First-principles data

## amorphous InGaZnO4 of low density (5.53 g/cm³), O atom (neighbours Zn at 1.96 Å (which has 4 O), Zn at 2.05 Å (4 O), In at 2.19 Å (6 O), In at 2.51 Å (5 O); 3.38 Å from the defect) at an O vacancy (charge +1; the missing O was bonded to 3 In; nearest metals In at 1.9 Å, In at 2.0 Å, In at 2.6 Å, Ga at 2.9 Å and In at 3.1 Å)
LAK on r2SCAN geometries results
remark: a learned potential made the glass; this form is never the stable one in HSE06
net s spin on the atom (in its PAW sphere): 0.007 electrons
net p spin on the atom (in its PAW sphere): 0.074 electrons